First-principles data

Crystal & Symmetry & System & Method & Energy of cleavage [J m-2] \\
\hline
CdCl2-type NiCl2 & R-3m & sheet, 1 layer & PBE+D3(BJ) & 0.23 \\
NbMoSe$_4$ & Cm, monoclinic & isolated sheet, 2-layer & PBE+D3(BJ) & 0.67 \\
SnSSe & P3m1, trigonal & isolated sheet, thickness 1 layer & PBE+D3 & 0.29 \\
hexagonal gallium monosulfide & - & isolated sheet, 2-layer & r2SCAN+D3(BJ)-ATM & 0.22 \\
zirconium(IV) molybdate (ZrMo$_2$O$_8$) & P$\bar{3}$m1, trigonal & isolated sheet, thickness 1 layer & MACE-MPA-0+D3(BJ) (machine-learned potential) & 0.47 \\
In$_6$Te$_2$Se$_3$S & Cm, monoclinic & isolated sheet, 2-layer & r2SCAN+D3(BJ) & 0.22 \\
Sn3S5Se & R3 & sheet, 2 layers & PBE+D3(BJ) & 0.34 \\
PtPdS$_4$ & P2/m, monoclinic & isolated sheet, 2-layer & rev-vdW-DF2 & 0.45 \\
BiSb3Se2Te4 & Pm & sheet, 1 layer & PET-OMat-S+D3(BJ) (machine-learned potential) & 0.40 \\
BiSbSeTe$_2$ & C2/m, monoclinic & isolated sheet, 2-layer & PBE+D3(BJ) & 0.44 \\
InAlSe$_2$Te & Cm, monoclinic & isolated sheet, thickness 1 layer & PBE+D3(BJ) & 0.32 \\
ordered SnS$_{0.5}$Se$_{1.5}$ & Pm, monoclinic & isolated sheet, thickness 1 layer & PBE+D3 & 0.34 \\